When La6Pd13Zn4 in Im-3m is calculated with GGA-PBEsol, the density of states within about 0.4 eV of the Fermi energy is 0.383 states/eV per atom. When the Sb_Mo defect (3-fold site) in MoReS₃Te in Pm (1 in 4) is calculated with r²SCAN+rVV10, the substitution energy is 3.5 eV. We ran TASK on the (100) surface of Co2N in Pnnm (4.2 Å film) and found that its net magnetic moment μ is 1.3 Bohr magnetons per atom. When Sc₄Sn₂N in I4/mmm is calculated with r²SCAN+D3(BJ), the density of states within about 0.4 eV of the Fermi energy is 0.645 states/eV per atom.